compound & space group & system & functional & calculated band gap [eV] \\
\hline
InGa$_{3}$P$_{2}$Sb$_{2}$ & No. 35 & under uniaxial strain of +3% in the [100] direction, other dimensions fixed & HSE06 & 0.51 \\